Simulation summary

compound & space group & system & method & remark & log10 diffusivity (m²/s, T = 100 °C) & log10 diffusivity (m²/s, T = 400 °C) & log10 diffusivity (m²/s, T = 800 °C) & diffusion activation energy Q (from the slope of the Arrhenius plot at 400 °C) [eV] & log₁₀[D₀/(m² s⁻¹)] at 400 °C \\
\hline
TiSi2 & Fddd & N migration by the interstitial mechanism, with a the shortest axis and c the longest, in the fastest direction, along [010] & r2SCAN+rVV10 + harmonic transition-state theory on rescaled r2SCAN geometries and vibrations & not checked against measurements & -19.6 & -13.6 & -10.8 & 1.00 & -6.1 \\
cubic Al3Sc & Pm-3m & chlorine interstitial migration & PBEsol + harmonic transition-state theory on rescaled r2SCAN geometries and vibrations & not checked against measurements; most of the impurity would be trapped at vacancies, so a measured diffusivity would be lower & -11.9 & -9.8 & -8.9 & 0.34 & -7.3 \\
tetragonal TiAl3 & I4/mmm & chlorine interstitial migration, in the slowest direction, along [001] & r2SCAN+rVV10 + harmonic transition-state theory on rescaled r2SCAN geometries and vibrations & not checked against measurements; most of the impurity would be trapped at vacancies, so a measured diffusivity would be lower & -13.3 & -10.0 & -8.5 & 0.55 & -5.9 \\
V & Im-3m & H migration by the interstitial mechanism, no tunneling & r2SCAN+rVV10 + harmonic transition-state theory on rescaled r2SCAN geometries and vibrations & the same calculation in r2SCAN missed its lab check on activation energies; run without spin, though r2SCAN would give the crystal moments; rough, as the barrier is comparable to kT & -7.9 & -7.4 & -7.1 & 0.09 & -6.7 \\